[r²SCAN+rVV10] AlB2-type titanium diboride, Ge_Ti defect, 1/8 substitution: density of states within about 0.4 eV of the Fermi level = 0.216 states/eV per atom
[DFT-PBEsol] Zr₆AuSn (Pm3̄), neutral Sn_Au defect, supercell of 32 atoms: density of states within about 0.4 eV of the Fermi level = 0.930 states/eV per atom